DFT results

We ran r2SCAN on SnGeS3Se (Ima2) and found that its longest Se bond length in the first coordination shell is 2.672 Å.

When the tantalum platinum selenide TaPtSe4 (C2/c) (+1.5% uniaxial strain parallel to [010]) is calculated with PBE+D3(BJ), the longest Se bond length in the first coordination shell is 2.668 Å and the average lateral strain is -0.546 %.

We ran PBE+D3(BJ) on the niobium tungsten selenide NbWSe4 (C2/m) (under biaxial strain of -1% in the (100) plane) and found that its longest Se bond length in the first coordination shell is 2.586 Å and its perpendicular strain ε⊥ along the (100) normal is 0.343 %.

We ran r2SCAN on MnSe2O6 (P21/c) (+1.5% uniaxial strain along [001]) and found that its longest Se bond length in the first coordination shell is 1.739 Å and its average lateral strain is -0.495 %.

When Mg4SeTe3 (Cm) (+3% biaxial strain in the (001) plane) is calculated with PBE, the longest Se bond length in the first coordination shell is 2.698 Å and the perpendicular strain ε⊥ along the (001) normal is -3.491 %.

We ran LDA on Zr5Te2Se2 (C2/m) (under biaxial strain of +1% in the (100) plane) and found that its longest Se bond length in the first coordination shell is 2.825 Å and its perpendicular strain ε⊥ along the (100) normal is -0.864 %.

When ordered W0.25Mo0.75SSe (Pm) (under biaxial strain of -2% in the (001) plane) is calculated with PBE+D3(BJ), the longest Se bond length in the first coordination shell is 2.523 Å and the perpendicular strain ε⊥ along the (001) normal is 0.785 %.

When Sn4S5Se3 (Cm) (-2.4% uniaxial strain along [010]) is calculated with PBEsol, the longest Se bond length in the first coordination shell is 2.696 Å and the average lateral strain is 0.525 %.

When ordered Sn0.25Ge0.75Se0.5Te0.5 (Pm) (under biaxial strain of -1% in the (001) plane) is calculated with rev-vdW-DF2, the longest Se bond length in the first coordination shell is 3.135 Å and the perpendicular strain ε⊥ along the (001) normal is -0.035 %.

We ran r2SCAN on the indium selenide In6Se7 (P2_1/m) (-0.8% uniaxial strain parallel to [010]) and found that its longest Se bond length in the first coordination shell is 3.158 Å and its average lateral strain is 0.258 %.

We ran r2SCAN+D3(BJ) on ordered W0.25Mo0.75S1.5Se0.5 (Cm) (P = 6 GPa) and found that its longest Se bond length in the first coordination shell is 2.508 Å and its relative change in volume ΔV/V0 is -8.358 %.

We ran PBEsol on ordered Mg0.5Cd0.5Te0.75Se0.25 (C2) (under biaxial strain of -0.5% in the (001) plane) and found that its longest Se bond length in the first coordination shell is 2.667 Å and its perpendicular strain ε⊥ along the (001) normal is 0.596 %.

When BiSbSeTe2 (Cm) (under biaxial strain of +1.5% in the (001) plane) is calculated with PBE+D3(BJ), the longest Se bond length in the first coordination shell is 3.115 Å and the perpendicular strain ε⊥ along the (001) normal is -1.192 %.

When Cd5HgSe6 (Cm) (-1.2% uniaxial strain along [100]) is calculated with PBEsol, the longest Se bond length in the first coordination shell is 2.657 Å and the average lateral strain is 0.440 %.

We ran PBEsol on Na3AlCSe (Ima2) (+1% biaxial strain in the (001) plane) and found that its longest Se bond length in the first coordination shell is 3.251 Å and its perpendicular strain ε⊥ along the (001) normal is -0.856 %.

When Sb2Se3 (Pnma) (-0.5% uniaxial strain parallel to [001]) is calculated with PBE+D3(BJ), the longest Se bond length in the first coordination shell is 2.789 Å and the average lateral strain is 0.157 %.

We ran PBE+D3(BJ) on W4S7Se (Pm) (-0.5% uniaxial strain along [010]) and found that its longest Se bond length in the first coordination shell is 2.531 Å and its average lateral strain is 0.082 %.

When the iron nickel selenide Fe3Ni3Se8 (C2/m) (under biaxial strain of -3% in the (001) plane) is calculated with LDA, the longest Se bond length in the first coordination shell is 2.450 Å and the perpendicular strain ε⊥ along the (001) normal is 2.546 %.

When Ge2Sb2Se2Te3 (Cm) (under biaxial strain of +0.75% in the (100) plane) is calculated with PBEsol, the longest Se bond length in the first coordination shell is 3.282 Å and the perpendicular strain ε⊥ along the (100) normal is -0.203 %.

When Hf3P2Se2S (Amm2) (at 1.5 GPa) is calculated with PBE, the longest Se bond length in the first coordination shell is 2.620 Å and the relative change in volume ΔV/V0 is -1.595 %.

When ordered Cd0.75Zn0.25S0.5Se0.5 (Pm) (+0.75% uniaxial strain parallel to [010]) is calculated with PBE, the longest Se bond length in the first coordination shell is 2.674 Å and the average lateral strain is -0.245 %.

When the palladium niobium selenide Pd3Nb2Se8 (Pbam) is calculated with r2SCAN, the longest Se bond length in the first coordination shell is 2.647 Å.

We ran PBE+D3(BJ) on Hf2ZrSe5Te (Cm) (under biaxial strain of +3% in the (100) plane) and found that its longest Se bond length in the first coordination shell is 2.720 Å and its perpendicular strain ε⊥ along the (100) normal is -2.466 %.

When Na2H4NiSe2O10 (P-1) (under biaxial strain of +2% in the (100) plane) is calculated with PBE, the longest Se bond length in the first coordination shell is 1.703 Å and the perpendicular strain ε⊥ along the (100) normal is -1.453 %.

We ran PBE on Cd3ZnTe2Se2 (Cmm2) (-0.5% biaxial strain in the (010) plane) and found that its longest Se bond length in the first coordination shell is 2.718 Å and its perpendicular strain ε⊥ along the (010) normal is 0.441 %.

We ran PBEsol on OsSbSe (P2_1/c) (under biaxial strain of +0.8% in the (001) plane) and found that its longest Se bond length in the first coordination shell is 2.751 Å and its perpendicular strain ε⊥ along the (001) normal is -0.426 %.

When ordered GeS0.25Se0.25Te0.5 (C2/m) (P = 3 GPa) is calculated with LDA, the longest Se bond length in the first coordination shell is 2.737 Å and the relative change in volume ΔV/V0 is -4.142 %.

When CdMg3S2Se2 (Cmm2) (-0.75% biaxial strain in the (001) plane) is calculated with PBEsol, the longest Se bond length in the first coordination shell is 2.614 Å and the perpendicular strain ε⊥ along the (001) normal is 1.080 %.

We ran rev-vdW-DF2 on PdSe2O5 (C2/c) (-3% biaxial strain in the (010) plane) and found that its longest Se bond length in the first coordination shell is 1.816 Å and its perpendicular strain ε⊥ along the (010) normal is 2.115 %.

When ordered MoS1.5Se0.5 (P2_1/m) (under biaxial strain of +2.4% in the (001) plane) is calculated with r2SCAN+D3(BJ), the longest Se bond length in the first coordination shell is 2.540 Å and the perpendicular strain ε⊥ along the (001) normal is -0.939 %.

We ran PBE on SnGe2Se3 (Cm) (under biaxial strain of -1.6% in the (001) plane) and found that its longest Se bond length in the first coordination shell is 3.254 Å and its perpendicular strain ε⊥ along the (001) normal is 1.887 %.

We ran PBE+D3(BJ) on MoSSe (Cm) (P = 1.5 GPa) and found that its longest Se bond length in the first coordination shell is 2.524 Å and its relative change in volume ΔV/V0 is -2.706 %.